Calculated properties

With PBE, we obtain for O6 Pb2 Sn1 Ti1 (R3m, #160) (+1.6% uniaxial strain along [0001]) (remark: doubtful) a CBM effective mass of 1.08 m0. With PBEsol, we obtain for alpha-NiS (P63/mmc) (-1.2% biaxial strain in the (11-20) plane) (remark: doubtful) a mean Fermi velocity ⟨vF⟩ of 3.542 10⁵ m/s. With LDA, we obtain for Pb2 S2 Se1 Sn1 (Imm2, #44) (+1% uniaxial strain along [100]) a strain energy per atom of 0.537 meV atom⁻¹ and a σ_uniaxial (tensile > 0) of 0.697 GPa. Calculations on Ir1 Re3 (I4/mmm, #139) (-2% biaxial strain in the (001) plane) with PBE yield a mean atomic volume of 14.4 Å^3/atom.